| formula | case | method | remark | removal energy (at the easiest site found, with any ligands taken from the surface) [eV] |
|---|---|---|---|---|
| Si(111), with one H on each top Si atom, after replacing 7.8 H per nm² by Cl | removal of one surface atom as SiCl4(g), 1.15 nm² cell | r2SCAN+rVV10 | not checked against measurements; an upper bound | 6.40 |